DFT results

## [Ge(C6H5O)(OH)3(H2O)](aq), trigonal bipyramidal, singlet, ligand bound by 1 phenolic O; ligand, in any protonation state: phenolate
ωB97M-V/SMD//B3LYP-D4 with no outer waters results
Ge partial atomic charge (IAO): 1.74 e
intrinsic atomic orbital charge on the phenolate ligand: -0.54 e
intrinsic atomic orbital (IAO) charge of the aqua ligand: 0.17 e
IAO group charge averaged over the hydroxide ligands: -0.46 e
IAO partial charge of the most positively charged hydrogen atom: 0.436 e